- Ge2Si (space group Pmm2), Al substituting for Si (site 1 of 4), 1 in 16: DFT-PBEsol substitution energy 0.36 eV
- CuPS (space group Pnma, orthorhombic), Se_P defect, 1 of 8 replaced: r2SCAN+SOC (remark: doubtful: it includes the strain energy of another functional's geometry) substitution energy 1.24 eV